Relaxed structures from a DFT study of Al(CH3)2F adsorbed on Al-terminated D023-ZrAl3(110)

They can include metastable forms and reference structures, such as a clean host or a free molecule. Learned potentials proposed many of the starting structures, and made any amorphous part.

A slab (Al67C2FH6Zr18), relaxed in rev-vdW-DF2 with the first 48 atoms held:
94
Lattice="12.1265 0 0 -0.2084 12.1247 0 0 0 27.5" pbc="T T F"
Al 6.063 0 6
Al 0.993 1.01 6
Al 8.05 2.021 6
Al 2.979 3.031 6
Al 10.036 4.042 6
Al 4.966 5.052 6
Al -0.104 6.062 6
Al 6.952 7.073 6
Al 1.882 8.083 6
Al 8.938 9.094 6
Al 3.869 10.104 6
Al 10.925 11.114 6
Al 3.529 0.505 7.417
Zr 10.662 1.439 7.417
Zr 5.437 2.602 7.417
Al 0.444 3.537 7.417
Al 7.502 4.546 7.417
Zr 2.508 5.481 7.417
Zr 9.41 6.644 7.417
Al 4.416 7.579 7.417
Al 11.474 8.588 7.417
Zr 6.481 9.523 7.417
Zr 1.256 10.685 7.417
Al 8.389 11.62 7.417
Al 6.063 0 8.834
Al 0.993 1.01 8.834
Al 8.05 2.021 8.834
Al 2.979 3.031 8.834
Al 10.036 4.042 8.834
Al 4.966 5.052 8.834
Al -0.104 6.062 8.834
Al 6.952 7.073 8.834
Al 1.882 8.083 8.834
Al 8.938 9.094 8.834
Al 3.869 10.104 8.834
Al 10.925 11.114 8.834
Zr 3.451 0.581 10.25
Al 10.584 1.516 10.25
Al 5.515 2.525 10.25
Zr 0.522 3.46 10.25
Zr 7.423 4.623 10.25
Al 2.43 5.558 10.25
Al 9.488 6.567 10.25
Zr 4.495 7.502 10.25
Zr 11.396 8.665 10.25
Al 6.403 9.599 10.25
Al 1.334 10.608 10.25
Zr 8.467 11.543 10.25
Al 8.056 2.026 11.576
Al 10.045 4.049 11.626
Al 12.018 6.059 11.568
Al 1.882 8.09 11.583
Al 3.875 10.107 11.586
Al 5.854 12.122 11.582
Al 1.004 1.03 11.723
Al 2.958 3.01 11.722
Al 4.959 5.042 11.672
Al 6.931 7.046 11.748
Al 8.95 9.106 11.712
Al 10.915 11.108 11.717
Zr 5.443 2.578 13.038
Zr 2.495 5.496 13.046
Zr 1.276 10.688 13.047
Zr 10.648 1.453 13.054
Zr 9.438 6.65 13.069
Zr 6.493 9.523 13.053
Al 3.468 0.563 13.417
Al 0.463 3.505 13.428
Al 7.43 4.626 13.372
Al 4.524 7.49 13.405
Al 11.422 8.69 13.358
Al 8.446 11.574 13.374
Al 8.031 1.986 14.217
Al -0.057 6.115 14.191
Al 1.901 8.104 14.233
Al 3.888 10.087 14.24
Al 5.854 12.103 14.233
Al 9.969 3.957 14.378
Al 4.928 4.992 14.444
Al 1 1.036 14.541
Al 2.953 3.015 14.54
Al 8.938 9.149 14.51
Al 10.915 11.117 14.531
Al 7 7.134 14.804
Al 9.717 6.4 15.839
F 9.746 4.547 16.149
C 6.634 6.856 16.774
H 5.559 7.019 16.959
H 6.886 5.851 17.153
H 7.179 7.597 17.38
C 10.144 7.143 17.605
H 10.074 8.241 17.631
H 11.17 6.866 17.898
H 9.462 6.739 18.37

A slab (Al67C2FH6Zr18), relaxed in rev-vdW-DF2 with the first 48 atoms held:
94
Lattice="12.1265 0 0 -0.2084 12.1247 0 0 0 27.5" pbc="T T F"
Al 6.063 0 6
Al 0.993 1.01 6
Al 8.05 2.021 6
Al 2.979 3.031 6
Al 10.036 4.042 6
Al 4.966 5.052 6
Al -0.104 6.062 6
Al 6.952 7.073 6
Al 1.882 8.083 6
Al 8.938 9.094 6
Al 3.869 10.104 6
Al 10.925 11.114 6
Al 3.529 0.505 7.417
Zr 10.662 1.439 7.417
Zr 5.437 2.602 7.417
Al 0.444 3.537 7.417
Al 7.502 4.546 7.417
Zr 2.508 5.481 7.417
Zr 9.41 6.644 7.417
Al 4.416 7.579 7.417
Al 11.474 8.588 7.417
Zr 6.481 9.523 7.417
Zr 1.256 10.685 7.417
Al 8.389 11.62 7.417
Al 6.063 0 8.834
Al 0.993 1.01 8.834
Al 8.05 2.021 8.834
Al 2.979 3.031 8.834
Al 10.036 4.042 8.834
Al 4.966 5.052 8.834
Al -0.104 6.062 8.834
Al 6.952 7.073 8.834
Al 1.882 8.083 8.834
Al 8.938 9.094 8.834
Al 3.869 10.104 8.834
Al 10.925 11.114 8.834
Zr 3.451 0.581 10.25
Al 10.584 1.516 10.25
Al 5.515 2.525 10.25
Zr 0.522 3.46 10.25
Zr 7.423 4.623 10.25
Al 2.43 5.558 10.25
Al 9.488 6.567 10.25
Zr 4.495 7.502 10.25
Zr 11.396 8.665 10.25
Al 6.403 9.599 10.25
Al 1.334 10.608 10.25
Zr 8.467 11.543 10.25
Al 8.05 2.025 11.587
Al 10.038 4.045 11.572
Al 12.017 6.061 11.574
Al 1.878 8.084 11.588
Al 3.874 10.105 11.587
Al 5.854 12.122 11.586
Al 1.012 1.03 11.723
Al 2.958 3.011 11.722
Al 4.957 5.046 11.684
Al 6.939 7.058 11.717
Al 8.952 9.103 11.711
Al 10.925 11.116 11.699
Zr 10.653 1.466 13.043
Zr 5.442 2.577 13.038
Zr 2.48 5.492 13.043
Zr 1.281 10.681 13.04
Zr 9.401 6.646 13.086
Zr 6.491 9.521 13.06
Al 3.47 0.562 13.408
Al 0.495 3.486 13.429
Al 7.402 4.626 13.389
Al 4.476 7.511 13.402
Al 11.397 8.68 13.384
Al 8.46 11.569 13.434
Al 8.045 2.026 14.235
Al 10.009 4.039 14.212
Al 12.013 6.091 14.214
Al 1.875 8.091 14.237
Al 3.884 10.098 14.241
Al 5.86 12.11 14.239
Al 1.012 1.028 14.54
Al 2.961 3.012 14.541
Al 4.922 5.013 14.451
Al 10.958 11.149 14.479
Al 8.94 9.157 14.603
Al 6.893 7.093 14.653
Al 9.102 6.785 16.025
F 9.269 8.62 16.374
C 6.954 6.825 16.783
H 5.926 7.234 16.78
H 6.875 5.792 17.154
H 9.681 4.754 17.508
C 9.938 5.826 17.521
H 11.037 5.895 17.464
H 7.452 7.442 17.553
H 9.626 6.235 18.495

A slab (Al67C2FH6Zr18), relaxed in rev-vdW-DF2 with the first 48 atoms held:
94
Lattice="12.1265 0 0 -0.2084 12.1247 0 0 0 27.5" pbc="T T F"
Al 6.063 0 6
Al 0.993 1.01 6
Al 8.05 2.021 6
Al 2.979 3.031 6
Al 10.036 4.042 6
Al 4.966 5.052 6
Al -0.104 6.062 6
Al 6.952 7.073 6
Al 1.882 8.083 6
Al 8.938 9.094 6
Al 3.869 10.104 6
Al 10.925 11.114 6
Al 3.529 0.505 7.417
Zr 10.662 1.439 7.417
Zr 5.437 2.602 7.417
Al 0.444 3.537 7.417
Al 7.502 4.546 7.417
Zr 2.508 5.481 7.417
Zr 9.41 6.644 7.417
Al 4.416 7.579 7.417
Al 11.474 8.588 7.417
Zr 6.481 9.523 7.417
Zr 1.256 10.685 7.417
Al 8.389 11.62 7.417
Al 6.063 0 8.834
Al 0.993 1.01 8.834
Al 8.05 2.021 8.834
Al 2.979 3.031 8.834
Al 10.036 4.042 8.834
Al 4.966 5.052 8.834
Al -0.104 6.062 8.834
Al 6.952 7.073 8.834
Al 1.882 8.083 8.834
Al 8.938 9.094 8.834
Al 3.869 10.104 8.834
Al 10.925 11.114 8.834
Zr 3.451 0.581 10.25
Al 10.584 1.516 10.25
Al 5.515 2.525 10.25
Zr 0.522 3.46 10.25
Zr 7.423 4.623 10.25
Al 2.43 5.558 10.25
Al 9.488 6.567 10.25
Zr 4.495 7.502 10.25
Zr 11.396 8.665 10.25
Al 6.403 9.599 10.25
Al 1.334 10.608 10.25
Zr 8.467 11.543 10.25
Al 8.049 2.021 11.573
Al 10.039 4.041 11.606
Al -0.104 6.061 11.623
Al 1.884 8.086 11.563
Al 3.872 10.108 11.582
Al 5.853 12.122 11.582
Al 1.003 1.031 11.722
Al 2.959 3.022 11.722
Al 4.977 5.065 11.716
Al 6.945 7.056 11.712
Al 8.956 9.102 11.716
Al 10.912 11.101 11.718
Zr 10.642 1.438 13.05
Zr 5.431 2.589 13.043
Zr 2.507 5.503 13.042
Zr 1.268 10.693 13.044
Zr 9.435 6.621 13.057
Zr 6.488 9.515 13.057
Al 3.452 0.582 13.437
Al 0.438 3.543 13.412
Al 7.443 4.581 13.36
Al 4.496 7.511 13.412
Al 11.445 8.636 13.361
Al 8.455 11.544 13.407
Al 8.02 1.969 14.212
Al 1.928 8.114 14.191
Al 3.878 10.114 14.231
Al 5.844 12.114 14.232
Al 9.951 3.953 14.347
Al -0.044 6.129 14.405
Al 0.981 1.051 14.542
Al 2.938 3.048 14.539
Al 4.979 5.051 14.537
Al 6.965 7.055 14.528
Al 8.953 9.087 14.534
Al 10.921 11.091 14.541
Al 9.929 6.283 15.954
F 9.78 4.424 16.146
H 0.914 5.703 16.463
C -0.064 6.202 16.581
H 0.139 7.211 16.974
H 11.584 5.607 17.38
H 8.069 7.039 17.586
C 9.171 7.074 17.59
H 9.458 8.132 17.703
H 9.517 6.539 18.491

A slab (Al67C2FH6Zr18), relaxed in rev-vdW-DF2 with the first 48 atoms held:
94
Lattice="12.1265 0 0 -0.2084 12.1247 0 0 0 27.5" pbc="T T F"
Al 6.063 0 6
Al 0.993 1.01 6
Al 8.05 2.021 6
Al 2.979 3.031 6
Al 10.036 4.042 6
Al 4.966 5.052 6
Al -0.104 6.062 6
Al 6.952 7.073 6
Al 1.882 8.083 6
Al 8.938 9.094 6
Al 3.869 10.104 6
Al 10.925 11.114 6
Al 3.529 0.505 7.417
Zr 10.662 1.439 7.417
Zr 5.437 2.602 7.417
Al 0.444 3.537 7.417
Al 7.502 4.546 7.417
Zr 2.508 5.481 7.417
Zr 9.41 6.644 7.417
Al 4.416 7.579 7.417
Al 11.474 8.588 7.417
Zr 6.481 9.523 7.417
Zr 1.256 10.685 7.417
Al 8.389 11.62 7.417
Al 6.063 0 8.834
Al 0.993 1.01 8.834
Al 8.05 2.021 8.834
Al 2.979 3.031 8.834
Al 10.036 4.042 8.834
Al 4.966 5.052 8.834
Al -0.104 6.062 8.834
Al 6.952 7.073 8.834
Al 1.882 8.083 8.834
Al 8.938 9.094 8.834
Al 3.869 10.104 8.834
Al 10.925 11.114 8.834
Zr 3.451 0.581 10.25
Al 10.584 1.516 10.25
Al 5.515 2.525 10.25
Zr 0.522 3.46 10.25
Zr 7.423 4.623 10.25
Al 2.43 5.558 10.25
Al 9.488 6.567 10.25
Zr 4.495 7.502 10.25
Zr 11.396 8.665 10.25
Al 6.403 9.599 10.25
Al 1.334 10.608 10.25
Zr 8.467 11.543 10.25
Al 6.064 -0.001 11.573
Al 8.049 2.024 11.606
Al 10.035 4.041 11.623
Al -0.101 6.065 11.562
Al 1.886 8.087 11.582
Al 3.866 10.102 11.582
Al 1.002 1.028 11.716
Al 2.966 3.018 11.718
Al 4.986 5.062 11.722
Al 6.943 7.053 11.722
Al 8.951 9.105 11.716
Al 10.908 11.107 11.712
Zr 5.436 2.582 13.05
Zr 2.516 5.493 13.044
Zr 9.431 6.643 13.042
Zr 6.468 9.516 13.043
Zr 10.639 1.464 13.057
Zr 1.248 10.692 13.057
Al 3.452 0.569 13.407
Al 0.493 3.509 13.36
Al 7.508 4.541 13.412
Al 4.495 7.503 13.436
Al 11.405 8.666 13.412
Al 8.425 11.563 13.36
Al -0.074 6.108 14.191
Al 1.892 8.093 14.231
Al 3.858 10.093 14.232
Al 5.803 12.094 14.212
Al 7.962 1.935 14.346
Al 10.103 4.102 14.405
Al 0.987 1.024 14.533
Al 2.956 3.026 14.541
Al 5.006 5.041 14.542
Al 6.97 7.032 14.539
Al 8.938 9.106 14.537
Al 10.907 11.127 14.527
Al 10.292 1.949 15.954
F 8.435 1.774 16.146
H 9.667 5.05 16.468
C 10.183 4.08 16.583
H 11.192 4.301 16.969
H 9.602 3.593 17.387
H 11.025 0.089 17.59
C 11.087 1.189 17.587
H 0.027 1.45 17.685
H 10.572 1.553 18.492

A slab (Al67C2FH6Zr18), relaxed in rev-vdW-DF2 with the first 48 atoms held:
94
Lattice="12.1265 0 0 -0.2084 12.1247 0 0 0 27.5" pbc="T T F"
Al 6.063 0 6
Al 0.993 1.01 6
Al 8.05 2.021 6
Al 2.979 3.031 6
Al 10.036 4.042 6
Al 4.966 5.052 6
Al -0.104 6.062 6
Al 6.952 7.073 6
Al 1.882 8.083 6
Al 8.938 9.094 6
Al 3.869 10.104 6
Al 10.925 11.114 6
Al 3.529 0.505 7.417
Zr 10.662 1.439 7.417
Zr 5.437 2.602 7.417
Al 0.444 3.537 7.417
Al 7.502 4.546 7.417
Zr 2.508 5.481 7.417
Zr 9.41 6.644 7.417
Al 4.416 7.579 7.417
Al 11.474 8.588 7.417
Zr 6.481 9.523 7.417
Zr 1.256 10.685 7.417
Al 8.389 11.62 7.417
Al 6.063 0 8.834
Al 0.993 1.01 8.834
Al 8.05 2.021 8.834
Al 2.979 3.031 8.834
Al 10.036 4.042 8.834
Al 4.966 5.052 8.834
Al -0.104 6.062 8.834
Al 6.952 7.073 8.834
Al 1.882 8.083 8.834
Al 8.938 9.094 8.834
Al 3.869 10.104 8.834
Al 10.925 11.114 8.834
Zr 3.451 0.581 10.25
Al 10.584 1.516 10.25
Al 5.515 2.525 10.25
Zr 0.522 3.46 10.25
Zr 7.423 4.623 10.25
Al 2.43 5.558 10.25
Al 9.488 6.567 10.25
Zr 4.495 7.502 10.25
Zr 11.396 8.665 10.25
Al 6.403 9.599 10.25
Al 1.334 10.608 10.25
Zr 8.467 11.543 10.25
Al 6.065 0.004 11.586
Al 8.046 2.03 11.587
Al 10.038 4.045 11.585
Al -0.101 6.064 11.586
Al 1.89 8.08 11.588
Al 3.871 10.106 11.586
Al 1.004 1.021 11.717
Al 2.969 3.02 11.715
Al 4.981 5.067 11.716
Al 8.952 9.107 11.717
Al 10.912 11.101 11.72
Al 6.935 7.053 11.751
Zr 10.645 1.452 13.047
Zr 9.431 6.641 13.037
Zr 6.478 9.542 13.037
Zr 1.268 10.668 13.046
Zr 5.435 2.608 13.057
Zr 2.515 5.479 13.058
Al 3.465 0.556 13.41
Al 0.496 3.474 13.411
Al 7.416 4.637 13.422
Al 4.511 7.493 13.427
Al 11.418 8.649 13.417
Al 8.45 11.566 13.415
Al 6.061 0.008 14.234
Al 8.041 2.03 14.24
Al 10.026 4.051 14.238
Al -0.095 6.061 14.234
Al 1.893 8.075 14.241
Al 3.878 10.094 14.238
Al 0.993 1.01 14.523
Al 2.943 2.994 14.512
Al 8.954 9.112 14.532
Al 10.918 11.108 14.536
Al 6.987 7.11 14.602
Al 4.924 5.011 14.683
F 4.964 5.022 16.53
H 8.043 4.322 17.132
Al 6.275 6.206 17.078
H 4.531 8.088 17.392
C 7.749 5.136 17.816
H 8.643 5.753 17.997
C 5.367 7.692 17.99
H 6.055 8.528 18.189
H 7.462 4.676 18.777
H 4.958 7.361 18.96
